rhombohedral Zr3N2 (zirconium nitride) [R-3c]; MACE-MPA-0 (machine-learned potential); E_form -1.46 eV atom⁻¹
rhombohedral ZnCaSbH [R3m]; vdW-DF-cx (remark: doubtful: it includes the strain energy of another functional's geometry); E_form -0.53 eV atom⁻¹
hexagonal intermetallic Sc2Fe3Cu [P63/mmc]; MACE-MPA-0 (machine-learned potential); E_form -0.20 eV atom⁻¹
hexagonal intermetallic TaNiGa [P-62m]; BEEF-vdW (remark: doubtful: it includes the strain energy of another functional's geometry); E_form -0.27 eV atom⁻¹
LiInSi2O6 [C2/c]; hybrid DFT (HSE06); E_form -2.57 eV atom⁻¹
monoclinic PbCdKCsO4 [P2/m]; BLYP (remark: doubtful: it includes the strain energy of another functional's geometry); E_form -1.10 eV atom⁻¹
monoclinic Ga3In3Se4Te2 [Cm], 2D form, 1 ML; r²SCAN+D4 (remark: doubtful: it includes the strain energy of another functional's geometry); E_form -0.51 eV atom⁻¹
tetragonal intermetallic Hf2Pt3Pd [P4mm]; DFT (PBEsol); E_form -0.98 eV atom⁻¹